Simulation summary

DFT (PBEsol) run on Si4C3Ge (Pmm2), P substituting for C (site 2 of 2), 1 in 12 finished: energy of substitution = 0.51 eV
PET-OMAD-S (machine-learned potential) run on C1 Ge3 Si3 Sn1 (Pm), Bi_{Ge} (site 3 of 6), 1 in 12 finished: energy of substitution = 1.31 eV